First-principles data

* ZrPtPdZn (I-4m2): DFT-r2SCAN N(E) within ~0.2 eV of E_F 0.345 states/eV per atom, mean Fermi speed 2.920 10⁵ m/s, directionally averaged bare plasma frequency 2.389 eV, Drude plasma frequency for light polarized in the basal plane 2.764 eV, ⟨ρλ⟩ (orientational average) 37.03 10⁻¹⁶ Ω m², product of resistivity and electron mean free path in the ab plane 29.36 10⁻¹⁶ Ω m²
* Ag3NO3S (#161): DFT-PBEsol average electron effective mass 0.69 m_0
* Ti3Au2Pb (#123): DFT-PBEsol N(E) within ~0.4 eV of E_F 1.140 states/eV per atom, near-E_F spin polarization 3.02 %, maximum phonon frequency at Γ (simulation cell) 243.5 1/cm, maximum atom-resolved spin moment 0.641 μB
* ZrNbSi (#46): DFT-PBEsol formation enthalpy -0.7 eV per atom
* isokite (CaMgPO4F): MACE-MPA-0 (machine-learned potential) cell volume per atom 12 A^3/atom
* ZnPbHgSnS4 (#25): DFT-HSE06 (remark: doubtful: the cell and its end members may not have kept one structure) ΔH_mix relative to Pb2HgSnS4 (Pmm2) and Zn2HgSnS4 (Pmm2) 20.04 meV atom⁻¹
* CaMg3P2N6 (#1): DFT-r2SCAN crystallographic density D_x 3.115 g/cm3, mean NN distance 1.801 Å, unit cell dimension a 4.826 Å, lattice parameter b 5.739 Å, unit-cell parameter c 5.743 Å, mean distance d_avg of the 4 nearest atoms from the P site 1.658 Å
* CsMgBeF5 (P1): DFT-r2SCAN lowest zone-centre optic mode frequency (negative when imaginary) 35.57 1/cm
* InTi2AlSb4 (#160): DFT-HSE06 computed band gap 0.0 eV
* In4NAs3 (P3m1), at 3 GPa: DFT (LDA) cell volume per atom 23 A^3/atom
* As2Sb2S3Se3 (#160): DFT-r2SCAN (remark: doubtful: it includes the strain energy of another functional's geometry) formation enthalpy -0.1 eV per atom
* Ag8CuNi (#65), +3% (001) biaxial strain: DFT-r2SCAN maximum first-shell bond length around copper 2.842 Å, lattice strain perpendicular to the (001) planes -4.195 %
* KMgCuSe2 (#13): DFT-PBEsol (remark: doubtful) harmonic average of the effective mass of holes over crystal directions 1.157 m_0
* ZnNi2In (P4/mmm): DFT-HSE06 v_t (polycrystal) 1.972 km/s, elastic Debye temperature θ_D 277.9 K
* Sr2RuN2 (#139): DFT (LDA) (remark: without LO-TO splitting) highest optical phonon frequency at Γ 824 1/cm
* ScAlCl6 (#5), at the lattice parameters of YAlCl6: HSE06+D3 computed band gap 5.1 eV